First-principles data

According to GGA-PBE, NaBa2ReO6 in R-3 has a theoretical density of 6.49 g cm⁻³, a formation energy with respect to competing phases of -79 meV/atom and a cohesion energy of 5.47 eV per atom.
According to r²SCAN, LaPd₂Si in Pnma, No. 62 has a theoretical density of 8.21 g cm⁻³, a formation energy with respect to competing phases of 17 meV/atom, a cohesion energy of 5.14 eV per atom and a DOS at the Fermi level of 0.39 per eV per atom.
At the GGA-PBEsol level, BaZnS₂ in Pnma, No. 62 shows a theoretical density of 4.62 g cm⁻³.
At the r²SCAN level, Ni₆BAs₂ in P-62m, No. 189 shows a theoretical density of 8.73 g cm⁻³, a cohesion energy of 4.70 eV per atom and a DOS at the Fermi level of 0.25 per eV per atom.